Calculated properties

compound, space group, system, functional, remark, result
In substituted for one Ta atom 3.7 Å beneath the N-terminated (10-11) surface of ε-TaN, -, -, rev-vdW-DF2, "metastable, as a structure with a displaced host atom lies lower", In z-coordinate relative to the top atoms of the clean slab (positive towards vacuum) -3.64 Å; off-site displacement of In 0.08 Å; d_min(In–N) 2.23 Å; d_min(In–Ta) 2.96 Å; atoms-in-molecules (AIM) charge of indium 1.42 e; maximum relaxation distance of any host atom 0.25 Å
zinc-blende AlP, F-43m, "Ba on Al's site, in the growth that favours it most, with chemical potentials relative to the elements of -2.41 eV for Ba and -1.19 eV for Al", r2SCAN with HSE06 band edges, not converged with the cell's size; an unsure finite-size correction; not checked against measurements, defect formation energy of the +3 charge state for E_F at the valence band edge 3.06 eV
Ni(iPr-dad)2/O2/NH3 thermal ALD of Ni on Ni(111), -, "doses: 10 Pa for 2 s then 100 Pa for 10 s then 100 Pa for 10 s, with 5 s purges, iPr-dad: 1,4-diisopropyl-1,4-diazabutadiene", a mean-field microkinetic model on r2SCAN+rVV10//rev-vdW-DF2 (worse than guessing on published processes), "this model missed its lab check; the model has no sink for the precursor's carbon, so any that stays limits growth; saturation is unsure, as dense layers rebuild the surface; self-limited growth", net Ni gain per ALD cycle at a substrate temperature of 300 °C 1.5 atoms/nm²; net Ni gain per ALD cycle at a substrate temperature of 400 °C 1.2 atoms/nm²
zircon-type HfSiO4, -, "Fe-on-Hf substitution, charge +1, spin 7/2, about C1 symmetry, nucleus: Fe with 6 O at 1.98 to 2.18 Å, part of the defect and with the most spin", DD-PBE0 on HSE06 geometries, "transition-metal guests' couplings missed their lab check; the orbital term is left out, and may be large", isotropic ⁵⁷Fe hyperfine coupling constant A_iso -16.5 MHz; axial component T of the ⁵⁷Fe hyperfine tensor (A∥ = a_iso + 2T) 0.09 MHz
Si-Si scission by HF2⁻(aq) (Si model cluster: SiH2(SiH3)-SiH3), -, "no further explicit waters, etchant at 1 mol/L, associative path", LC-ωPBE-D3(BJ)/SMD//B3LYP-D4, this method missed its lab check; with so few waters the barrier may be far off, Gibbs free energy barrier at 25 °C (largest rise from the reactants or any preceding minimum) 95.6 kJ/mol; log10 of the Eyring rate constant per bond (s⁻¹) at 25 °C and 1 M etchant -4.0
amorphous In-Ga oxide (In:Ga = 1:5), -, "O atom (bonded to 1 In and 2 Ga; 3.31 Å from the defect) at an O vacancy with one H 2.8 Å away (charge -1; as H on metal; the missing O was bonded to 3 Ga; the metals nearest to the vacant site are Ga at 1.5 Å, Ga at 1.7 Å, Ga at 2.2 Å, Ga at 3.2 Å and Ga at 3.3 Å)", r2SCAN, "not checked against measurements; a learned potential made the glass; metals trap two of the electrons, and in HSE06 such forms are almost never as stable as charge +1; without the cell's charged background, about 0.2 eV higher per unit of positive charge; with the core hole its sign may differ", initial-state O 1s core-level binding energy shift relative to the O average in the defect-free film 0.25 eV; initial-state O 1s core-level shift (CLS) from the same atom's binding energy in the pristine structure -0.04 eV
a single Re adatom on Au(100), -, -, RPBE, "the same calculation in r2SCAN+rVV10 missed its lab check on metal adatoms; the adatom is metastable, as it's lower once it enters or rearranges the surface", ΔE_ads from the free atom (negative = exothermic) -3.036 eV
N2 adsorbed on the (0001) face of ruthenium already covered with 1.9 cyclopentadienyl ligands per square nanometer, -, slab cell with a surface area of 1.59 nm², r2SCAN+rVV10//rev-vdW-DF2, the same calculation in rev-vdW-DF2 missed its lab check on clean surfaces, E_ads (negative if bound) -0.98 eV